Calculated properties

Ti2PtAuAl2 (space group #187) / r2SCAN / elastic constant (C11) 294 GPa / elastic constant (C12) 126 GPa / elastic constant (C13) 92.8 GPa / elastic constant (C33) 216 GPa / elastic constant (C44) 49.5 GPa
Ba(ClO4)2·3H2O (space group P63/m) / r2SCAN / elastic constant (C11) 46.4 GPa / elastic constant (C12) 21.2 GPa / elastic constant (C13) 12.9 GPa / elastic constant (C33) 61.4 GPa / elastic constant (C44) 5.5 GPa
Zr2NiPdAg2In2 (space group #115) / r2SCAN / elastic constant (C11) 201 GPa / elastic constant (C12) 72.8 GPa / elastic constant (C13) 125 GPa / elastic constant (C33) 149 GPa / elastic constant (C44) 66.0 GPa / elastic constant (C66) 15.4 GPa
C10H18O3 (space group P-1) / r²SCAN+rVV10 / elastic constant (C24) 1.3 GPa / elastic constant (C25) 0.1 GPa / elastic constant (C26) -2.7 GPa / elastic constant (C34) -0.1 GPa / elastic constant (C35) 3.2 GPa / elastic constant (C36) -0.4 GPa
Nb5Bi (space group Cmmm) / r2SCAN / elastic constant (C11) 236 GPa / elastic constant (C12) 132 GPa / elastic constant (C13) 121 GPa / elastic constant (C22) 249 GPa / elastic constant (C23) 126 GPa / elastic constant (C33) 243 GPa
Mg3PdZn2 (space group #65) / r2SCAN / elastic constant (C11) 137 GPa / elastic constant (C12) 10.3 GPa / elastic constant (C13) 65.0 GPa / elastic constant (C22) 138 GPa / elastic constant (C23) 61.7 GPa / elastic constant (C33) 92.5 GPa
Y3CoGa3Si2 (space group P-62m) / r2SCAN / elastic constant (C11) 157 GPa / elastic constant (C12) 48.2 GPa / elastic constant (C13) 57.6 GPa / elastic constant (C33) 191 GPa / elastic constant (C44) 95.3 GPa
TaNbWMn (space group #99) / r2SCAN / elastic constant (C11) 397 GPa / elastic constant (C12) 177 GPa / elastic constant (C13) 157 GPa / elastic constant (C33) 410 GPa / elastic constant (C44) 71.5 GPa / elastic constant (C66) 70.5 GPa
ZrTi2Al4 (space group #139) / r2SCAN / elastic constant (C11) 209 GPa / elastic constant (C12) 103 GPa / elastic constant (C13) 57.9 GPa / elastic constant (C33) 205 GPa / elastic constant (C44) 80.0 GPa / elastic constant (C66) 122 GPa
Sc4Rh2CuAg (space group #166) / r2SCAN / elastic constant (C11) 171 GPa / elastic constant (C12) 95.0 GPa / elastic constant (C13) 91.0 GPa / elastic constant (C33) 171 GPa / elastic constant (C44) 35.7 GPa / elastic constant (C14) -3.9 GPa
TiNb6Ga (space group #38) / r2SCAN / elastic constant (C44) 20.6 GPa / elastic constant (C55) 42.3 GPa / elastic constant (C66) 39.6 GPa
TmPtAl (space group Pnma) / r2SCAN / elastic constant (C44) 73.8 GPa / elastic constant (C55) 21.9 GPa / elastic constant (C66) 43.1 GPa